We ran DFT (r2SCAN) on BaNbO2N (space group Pmc21) and found that its formation energy is -2.55 eV/atom. We ran HSE06+D3 on CdZnIn4Sn2As8 (space group P-42m) and found that its formation energy is -0.22 eV/atom. We ran DFT (r2SCAN) on CaGeP2S6 (space group P1, #1) and found that its formation energy is -0.72 eV/atom. When intermetallic ScZrNb4Cu3 (space group Fmmm, #69) is calculated with DFT (r2SCAN), the formation energy is 0.04 eV/atom. When PaNb3O10 (protactinium niobium oxide) (space group P6/mmm, #191) is calculated with r2SCAN+rVV10, the formation energy is -3.06 eV/atom. We ran DFT (r2SCAN) on NbTiCN (space group R3m, #160) and found that its formation energy is -1.22 eV/atom. When Zn4Al12GeN2O27 (space group P-1) is calculated with r2SCAN+rVV10, the formation energy is -2.60 eV/atom. When intermetallic Sc2TcCu (space group Fm-3m, #225) is calculated with r2SCAN+rVV10, the formation energy is -0.23 eV/atom.